Simulation summary

r²SCAN+rVV10 gives a surface Cu atom (bonded to 9 Cu, and to C and Co of the adsorbate; 0.1 Å above the adsorbate-free surface's top heavy atom; one of 2 alike) beside the adsorbed product of the step CCTBA → CO* + C11H10Co2O5* (CCTBA dissociates at its Co-C bond) on clean Cu(111) (θ = 1.14 nm⁻²) (remark: the product may have lower forms) a shortest Cu–Cu bond of 2.50 Å, a longest Cu–Cu bond of 2.59 Å, a length of the Cu-C bond to the adsorbed species of 2.19 Å and a length of the Cu-Co bond to the adsorbed species of 2.53 Å.